* YRuSbO (P4/nmm): r2SCAN meta-GGA E_form -1.81 eV atom⁻¹
* Sm6Mn3Sb4O6 (Immm): r2SCAN meta-GGA E_form -2.34 eV atom⁻¹
* SrSiP2 (I-42d): r²SCAN+rVV10 E_form -0.84 eV atom⁻¹
* TiAu₂Zn (P4/mmm): r2SCAN meta-GGA E_form -0.38 eV atom⁻¹
* SrBeH₄ (I4₁/amd): r²SCAN+rVV10 E_form -0.48 eV atom⁻¹
* Th3P4-type La₃Te₄: r2SCAN meta-GGA E_form -1.86 eV atom⁻¹
* AlGe3Si6 (Imm2): r2SCAN meta-GGA E_form 0.04 eV atom⁻¹
* PtCuBe₂ (Fm3̄m): DFT (PBE) E_form -0.46 eV atom⁻¹
* Cs4TeS5 (P1): r2SCAN meta-GGA E_form -1.00 eV atom⁻¹
* TaNi₄ (I4/m): r2SCAN meta-GGA E_form -0.22 eV atom⁻¹
* LaRhSb (Pnma): r²SCAN+rVV10 E_form -1.10 eV atom⁻¹
* Cu₃PS₄ (Pmn2₁): r2SCAN meta-GGA E_form -0.37 eV atom⁻¹
* MoZnAl₂ (I4/mmm): r2SCAN meta-GGA E_form -0.30 eV atom⁻¹
* Sb₂O₃ (Pnma): HSE06+D3 E_form -1.27 eV atom⁻¹; vs experimental value: Sb4O6 (solid I): formation enthalpy = -1417.1 kJ/mol (298 K)
* Sn₃OS₂ (Cmcm): r²SCAN+rVV10 E_form -0.76 eV atom⁻¹
* HoCuSnCl₆ (R3): r²SCANh E_form -1.67 eV atom⁻¹
* PaGa (Cmcm): r2SCAN meta-GGA E_form -0.22 eV atom⁻¹
* Ru₅B₇ (P6̄m2): r2SCAN meta-GGA E_form -0.34 eV atom⁻¹
* Bi2Te (P4/nmm): r²SCAN+D4 E_form -0.09 eV atom⁻¹
* CdTlSb (P6₃/mmc): r²SCAN+rVV10 E_form -0.04 eV atom⁻¹
* Rh3InSnSb (P-6m2): r2SCAN meta-GGA E_form -0.49 eV atom⁻¹
* MgH2 (I41/amd): r2SCAN meta-GGA E_form -0.23 eV atom⁻¹; vs experimental value: MgH2 (P42/mnm): formation enthalpy = -75.7 kJ/mol, or -0.262 eV/atom (298 K)
* Li₂O₂ (Cmce): r2SCAN meta-GGA E_form -1.47 eV atom⁻¹; vs experimental value: Li2O2 (P63/mmc): formation enthalpy = -636 kJ/mol (298 K)
* CdGeP₂ (Pna2₁): r2SCAN meta-GGA E_form -0.17 eV atom⁻¹; vs experimental value: CdGeP2 (I-42d): formation enthalpy = -97.2 kJ/mol, or -0.252 eV/atom
* HgTeO₃ (Aem2): r²SCAN+rVV10 E_form -0.80 eV atom⁻¹; vs experimental value: HgTeO3 (phase not stated): formation enthalpy = -441.62 kJ/mol, or -0.91542 eV/atom
* CaRu₂P₂ (I4/mmm): DFT (PBEsol) E_form -0.98 eV atom⁻¹
* NaHoS2 (R-3m): r²SCAN+rVV10 E_form -2.17 eV atom⁻¹
* Li₂PbMnF₆ (R3): r²SCAN+U E_form -2.89 eV atom⁻¹
* Rb₂Ag₃BH₄ (P3): r²SCAN+rVV10 E_form -0.21 eV atom⁻¹
* TeO₂ (P4̄2₁m): r²SCAN+rVV10 E_form -1.09 eV atom⁻¹; vs experimental value: TeO2 (P41212): formation enthalpy = -77.58 kcal/mol (291 K)
* CaTl₂Pb (P3₁21): r2SCAN meta-GGA E_form -0.32 eV atom⁻¹
* KBiTi₂O₆ (I4mm): r2SCAN meta-GGA E_form -2.66 eV atom⁻¹